Calculated properties

gaseous PCl2(hmds)⁺, doublet, cation of: (bis(trimethylsilyl)amino)dichlorophosphine
functional: ωB97X-D3(BJ)
shortest P-Cl distance (center to ligand): 1.973 Å
longest P-Cl distance (center to ligand): 1.988 Å
P-N distance: 1.579 Å
Cl-P-Cl angle: 106 degrees
smallest Cl-P-N angle: 114 degrees
largest Cl-P-N angle: 115 degrees